Computed values

According to r2SCAN+rVV10, Sn2Ge3SeTe4 in R3m has a formation energy of -0.2 eV per atom.